Simulation summary

crystal, space group, system, functional, result
Al2CuIr, Fm-3m, -, DFT-PBEsol, electronic density of states near the Fermi level (within about 0.2 eV) 0.362 states/eV per atom; ⟨vF⟩ 8.153 10⁵ m/s; Voigt–Reuss–Hill shear modulus 50.82 GPa; E_VRH 139.7 GPa; C11 204.1 GPa; C12 175.6 GPa
GaAg3Sr, I4mm, -, optB88-vdW, electronic density of states near the Fermi level (within about 0.2 eV) 0.470 states/eV per atom
V8Au, I4/mmm, -1% biaxial strain in the (001) plane, DFT-PBEsol, electronic density of states near the Fermi level (within about 0.2 eV) 0.978 states/eV per atom; strain energy 2.486 meV atom⁻¹; ⟨σ∥⟩ (tension positive) -3.062 GPa
AlWNb, Cmcm, -, vdW-DF2, electronic density of states near the Fermi level (within about 0.2 eV) 0.435 states/eV per atom
CuPt5, P-62m, -, DFT-HSE06, electronic density of states near the Fermi level (within about 0.2 eV) 1.194 states/eV per atom
V5Si, Cmmm, -, DFT-HSE06, electronic density of states near the Fermi level (within about 0.2 eV) 0.511 states/eV per atom
Cu4AuHf, F-43m, pressurized to 4 GPa, r2SCAN+SOC, electronic density of states near the Fermi level (within about 0.2 eV) 0.500 states/eV per atom
Al2YLa, Amm2, -, DFT-PBEsol, electronic density of states near the Fermi level (within about 0.2 eV) 1.009 states/eV per atom; ⟨vF⟩ 2.240 10⁵ m/s; Voigt–Reuss–Hill shear modulus 23.25 GPa; E_VRH 60.80 GPa; orientationally averaged unscreened plasma frequency 2.329 eV; (ρλ)_avg over directions 24.59 10⁻¹⁶ Ω m²
Pd3Pt4Si, I4/mmm, "+3.38% shear, axes [110] and [001]", DFT-PBEsol, electronic density of states near the Fermi level (within about 0.2 eV) 0.985 states/eV per atom; strain energy 4.512 meV atom⁻¹; τ_shear 3.004 GPa
TaNb6Zn, Pm-3, -, DFT-PBEsol, electronic density of states near the Fermi level (within about 0.2 eV) 1.103 states/eV per atom; Voigt–Reuss–Hill shear modulus 57.26 GPa; E_VRH 155.2 GPa; C11 258.9 GPa; C12 139.6 GPa; C44 55.71 GPa
Sn2PbSi, P-6m2, -, HSEsol, electronic density of states near the Fermi level (within about 0.2 eV) 0.150 states/eV per atom
Mo3V3Ge2, R32, -, DFT-PBEsol, electronic density of states near the Fermi level (within about 0.2 eV) 0.415 states/eV per atom; Voigt–Reuss–Hill shear modulus 126.8 GPa; E_VRH 321.9 GPa; C11 397.1 GPa; C12 148.4 GPa; C13 154.3 GPa
body-centered tetragonal Sn, I4/mmm, -, DFT (LDA), electronic density of states near the Fermi level (within about 0.2 eV) 0.530 states/eV per atom; ⟨vF⟩ 15.19 10⁵ m/s
V3Al, Pm-3n, -0.75% uniaxial strain along [110], DFT-HSE06, electronic density of states near the Fermi level (within about 0.2 eV) 0.502 states/eV per atom; spin polarization P close to the Fermi level -58.81 %; maximum spin magnetic moment on a single atom 1.045 μB
LuTe, P4/nmm, -, DFT-HSE06, electronic density of states near the Fermi level (within about 0.2 eV) 0.442 states/eV per atom; ⟨vF⟩ 5.860 10⁵ m/s
SrZn2Ag3, P6/mmm, on the lattice of SrMg2Ag3, DFT-r2SCAN, electronic density of states near the Fermi level (within about 0.2 eV) 0.295 states/eV per atom; orientationally averaged unscreened plasma frequency 5.995 eV; unscreened plasma energy in the basal plane 4.993 eV; intraband plasma frequency ωp (E ∥ c) 7.613 eV; (ρλ)_avg over directions 14.25 10⁻¹⁶ Ω m²; ρλ perpendicular to the c-axis 18.80 10⁻¹⁶ Ω m²
Zr3HfC2N2, Pmmm, -, MS1, electronic density of states near the Fermi level (within about 0.2 eV) 0.229 states/eV per atom
Sc3Te2Se, P-3m1, -, DFT-HSE06, electronic density of states near the Fermi level (within about 0.2 eV) 0.617 states/eV per atom; Voigt–Reuss–Hill shear modulus 35.62 GPa; E_VRH 91.97 GPa; C11 119.5 GPa; C12 42.66 GPa; C13 57.56 GPa
WC-type MoN, P-6m2, -, OFR2, electronic density of states near the Fermi level (within about 0.2 eV) 0.549 states/eV per atom; ⟨vF⟩ 6.252 10⁵ m/s
Pt2ScSi2, I4/mmm, cell parameters taken from ScNi2Si2, DFT-r2SCAN, electronic density of states near the Fermi level (within about 0.2 eV) 0.380 states/eV per atom
BiCaPb2Br2Cl, P4/mmm, -, HISS, electronic density of states near the Fermi level (within about 0.2 eV) 0.112 states/eV per atom; Voigt–Reuss–Hill shear modulus 13.69 GPa; E_VRH 36.08 GPa; C11 75.39 GPa; C12 15.22 GPa; C13 11.61 GPa
Ni4Mg2AsP3, Amm2, "+3.6% shear, axes [100] and [001]", DFT-r2SCAN, electronic density of states near the Fermi level (within about 0.2 eV) 0.423 states/eV per atom; strain energy 1.730 meV atom⁻¹; τ_shear 1.155 GPa
W3Ta2Zr, P4/mmm, cell parameters taken from ZrTa2Nb3, DFT-HSE06, electronic density of states near the Fermi level (within about 0.2 eV) 0.864 states/eV per atom
Pt5PdCo2, I4/mmm, "+2.4% strain along [001], no Poisson relaxation", HISS, electronic density of states near the Fermi level (within about 0.2 eV) 0.435 states/eV per atom; spin polarization P close to the Fermi level -27.64 %; maximum spin magnetic moment on a single atom 2.603 μB; σ_uniaxial (tensile > 0) 6.522 GPa